DFT results

Q: What does r²SCAN+rVV10 give for Pd3PtInAl (Pmn21)?
A: The density is 11.81 g/cm³, the energy above competing phases is 45 meV/atom, the cohesive energy is 5.00 eV/atom and the states at Fermi level is 0.40 per eV per atom.

Q: What does r²SCAN give for Sr3LaCu2O8 (Amm2)?
A: The density is 5.99 g/cm³, the energy above competing phases is 11 meV/atom, the cohesive energy is 5.11 eV/atom and the states at Fermi level is 0.17 per eV per atom.

Q: What does PBEsol give for MgSc₂Zr₂N₅ (I4/mmm)?
A: The density is 5.40 g/cm³, the energy above competing phases is 8 meV/atom and the states at Fermi level is 0.13 per eV per atom.

Task: estimate the r²SCAN result for Co₃Si (P6₃/mmc).
Answer: density 8.03 g/cm³, energy above competing phases 96 meV/atom, cohesive energy 4.86 eV/atom and states at Fermi level 0.57 per eV per atom

Task: estimate the r²SCAN result for Sc₂V₃C₄ (I4/m).
Answer: density 4.73 g/cm³, energy above competing phases 19 meV/atom, cohesive energy 6.48 eV/atom and states at Fermi level 0.27 per eV per atom

Task: estimate the HSE06 result for NbGaSi (Cmcm).
Answer: density 6.90 g/cm³ and energy above competing phases 15 meV/atom

Task: estimate the r²SCAN+rVV10 result for TaW7 (Im-3m).
Answer: density 19.04 g/cm³, energy above competing phases 1 meV/atom, cohesive energy 8.45 eV/atom and states at Fermi level 0.36 per eV per atom

Task: estimate the r²SCAN result for Ir₂PbSn₃Ge₂ (P2₁).
Answer: density 10.51 g/cm³, energy above competing phases 109 meV/atom, cohesive energy 4.43 eV/atom and states at Fermi level 0.36 per eV per atom